Simulation summary

harmonic transition-state theory on optB88-vdW//rev-vdW-DF2 gives the reaction Mo(CH2CHCH2)Cp(CO)2* → MoCp(CO)2* + CH2CHCH2* on Mo(321) precovered with 1.8 (Cp) per nm² (1.67 nm² cell) (remark: the same calculation in rev-vdW-DF2 missed its lab check on clean surfaces' barriers; the barrier may be far too high, as the path may not begin at the reactant's lowest pose; DFT didn't follow the whole path; may be too fast, as any rise to the separated fragments isn't counted) a log10 of the reactive sticking probability at 300 °C, assuming no blocking by the layer of 0.0.